Simulation summary

Q: What does PET-OMAD-S (machine-learned potential) give for the (110) surface of Mo6C5 (C2/m) (8.8 Å film)?
A: The surface formation energy is 2.15 J m⁻².

Q: What does PET-OMAD-S (machine-learned potential) give for YTeF(112̄0) surface (R3̄m) (8.2 Å film)?
A: The surface formation energy is 0.45 J m⁻².

Q: What does PBEsol give for the (11-20) surface of NbWCN (P3m1) (7.3 Å film)?
A: The surface formation energy is 3.55 J m⁻².

Task: estimate the PBEsol result for PdNiSi₂(010) surface (Pmn2₁) (5.4 Å film).
Answer: surface formation energy 1.94 J m⁻²

Task: estimate the revPBE result for HfPtSi₂(100) surface (Pmn2₁) (8.2 Å film) (remark: doubtful: it includes the strain energy of another functional's geometry).
Answer: surface formation energy 1.04 J m⁻²

Task: estimate the PBEsol result for GeP₃(101̄1) surface (R3̄m) (15.4 Å film).
Answer: surface formation energy 0.57 J m⁻²

Task: estimate the EAM (force field) result for AgCuAl₂(110) surface (P4mm) (4.0 Å film).
Answer: surface formation energy 1.19 J m⁻²

Task: estimate the MACE-MPA-0 (machine-learned potential) result for AlGa₂P₃(100) surface (Cmc2₁) (11.6 Å film).
Answer: surface formation energy 0.64 J m⁻²

Q: What does MACE-MPA-0 (machine-learned potential) give for ordered CdS₀.₅Se₀.₅(100) surface (Pmn2₁) (4.2 Å film)?
A: The surface formation energy is 0.23 J m⁻².

Q: What does PBE give for the (111) surface of Mn (Fm-3m) (18.2 Å film) (remark: doubtful)?
A: The surface formation energy is 2.57 J m⁻².

Q: What does MACE-MPA-0 (machine-learned potential) give for BaPSe₃(010) surface (P2₁/c) (4.1 Å film)?
A: The surface formation energy is 0.34 J m⁻².

Q: What does PBE give for FeB-type TiSi(001) surface (Pnma) (9.9 Å film) (remark: doubtful: it includes the strain energy of another functional's geometry)?
A: The surface formation energy is 2.40 J m⁻².

Task: estimate the MACE-MPA-0 (machine-learned potential) result for bcc Ta(110) surface (11.6 Å film).
Answer: surface formation energy 2.21 J m⁻²
When Ta (Im-3m) is measured, the mean surface energy is 2.5 J/m² (solid at melting point).

Task: estimate the PBE result for ordered Zr₀.₅Ti₀.₅Si(100) surface (Pmn2₁) (7.5 Å film).
Answer: surface formation energy 1.83 J m⁻²

Q: What does PET-OMat-S (machine-learned potential) give for the (11-20) surface of Nb4C3 (R-3m) (4.7 Å film)?
A: The surface formation energy is 2.84 J m⁻².

Q: What does PET-OMAD-S (machine-learned potential) give for the (100) surface of rutile VO2 (P42/mnm) (11.4 Å film)?
A: The surface formation energy is 0.71 J m⁻².

Task: estimate the PBEsol result for Hf₃C₂N(001) surface (Immm) (4.8 Å film).
Answer: surface formation energy 4.32 J m⁻²

Task: estimate the RPBE+D3 result for MgCdSTe(112̄0) surface (R3m) (8.6 Å film) (remark: doubtful: it includes the strain energy of another functional's geometry).
Answer: surface formation energy 0.37 J m⁻²

Task: estimate the SevenNet-0 (machine-learned potential) result for AlZr(112̄0) surface (P6̄m2) (10.8 Å film).
Answer: surface formation energy 1.39 J m⁻²

Task: estimate the PBEsol result for the (11-20) surface of RbLuOS (R3m) (3.7 Å film) (remark: doubtful: it includes the strain energy of another functional's geometry).
Answer: surface formation energy 0.40 J m⁻²

Task: estimate the PBE result for HfGeO₄(001) surface (I4₁/a) (5.2 Å film).
Answer: surface formation energy 0.95 J m⁻²

Q: What does SevenNet-0+D3(BJ) (machine-learned potential) give for SnO₂(0001) surface (P3₂21) (6.3 Å film)?
A: The surface formation energy is 1.14 J m⁻².

Task: estimate the Stillinger-Weber (force field) result for 4H-ZnS(101̄0) surface (P6₃mc) (13.3 Å film).
Answer: surface formation energy 1.03 J m⁻²

Q: What does r2SCAN give for TiSiO₄(001) surface (P2₁) (4.8 Å film) (remark: doubtful: it includes the strain energy of another functional's geometry)?
A: The surface formation energy is 1.34 J m⁻².

Q: What does PBE give for YSc₄N₅(110) surface (I4/m) (20.4 Å film) (remark: doubtful: it includes the strain energy of another functional's geometry)?
A: The surface formation energy is 1.77 J m⁻².

Task: estimate the PBEsol result for Sr₂TiSnO₆(100) surface (I4/m) (8.4 Å film).
Answer: surface formation energy 1.14 J m⁻²

Task: estimate the PET-OMat-S (machine-learned potential) result for HfSi(101̄0) surface (P6₃/mmc) (9.7 Å film).
Answer: surface formation energy 1.29 J m⁻²

Q: What does PET-OMAD-S (machine-learned potential) give for Hf₂TiC₃(101̄0) surface (P3̄m1) (11.1 Å film)?
A: The surface formation energy is 3.80 J m⁻².

Q: What does r2SCAN give for the (11-20) surface of wurtzite AlSb (P63mc) (10.9 Å film) (remark: doubtful: it includes the strain energy of another functional's geometry)?
A: The surface formation energy is 0.59 J m⁻².

Q: What does PET-MAD-S 1.6 (machine-learned potential) give for FeSi-type AuBe(001) surface (7.0 Å film)?
A: The surface formation energy is 1.21 J m⁻².

Q: What does PBE give for the (110) surface plane of orthorhombic tridymite (SiO₂) (C222₁) (13.2 Å film)?
A: The surface formation energy is 1.72 J m⁻².
In experiments on SiO2 (phase not stated), the mean surface energy is 0.3 J/m².

Q: What does RPBE+D3 give for Al₂NP(112̄0) surface (P3m1) (6.9 Å film) (remark: doubtful: it includes the strain energy of another functional's geometry)?
A: The surface formation energy is 0.55 J m⁻².